DFT results

| crystal | space group | system | functional | remark | principal ⁶⁹Ga hyperfine value (smallest in size) [MHz] | principal ⁶⁹Ga hyperfine value (middle in size) [MHz] | principal ⁶⁹Ga hyperfine value (largest in size) [MHz] |
|---|---|---|---|---|---|---|---|
| zinc-blende GaAs | F-43m | interstitial Ti, charge +2, spin 1, about C3v symmetry, nucleus: Ga with 4 As at 2.38 to 2.56 Å and 1 Ti at 2.66 Å, 2.66 Å from the atom with the most spin, mean of 3 alike | HSE06 hybrid DFT | the isotropic part lacks core polarization | -31.8 | -41.5 | -41.9 |
| alpha-GaN | - | Mn<sub>Ga</sub>–F<sub>i</sub>, charge +2, spin 1/2, about Cs symmetry, nucleus: Ga with 4 N at 1.92 to 2.01 Å, 3.04 Å from the atom with the most spin, mean of 2 alike | HSE06 hybrid DFT | may be spin-contaminated; the isotropic part lacks core polarization | 30.0 | 31.0 | 38.6 |